Crystal, Space group, Functional, Result
Cs3Th2PuSe6, C2/m, r2SCAN+rVV10, ρλ along the worst axis 91.4 ×10⁻¹⁶ Ω m²; spin polarization P of the electric current 20 %
Mg4Pt2GeSi, P-6m2, DFT-r2SCAN, mean Bader charge on magnesium atoms 1.57 e; mean Bader charge on platinum atoms -2.94 e; mean Bader charge on germanium atoms -0.31 e; mean Bader charge on silicon atoms -0.11 e
Ba2YB18, P4/mmm, DFT-r2SCAN, volume per atom 10.6 Å^3/atom
In5Ga7, P1, DFT-r2SCAN, modulus of elasticity in shear 14.3 GPa; modulus of elasticity 38.8 GPa; Poisson's ratio (μ) 0.36; crystallographic density Dx 6.64 g/cm³; bulk modulus 44.4 GPa; Ranganathan–Ostoja-Starzewski anisotropy index 1.7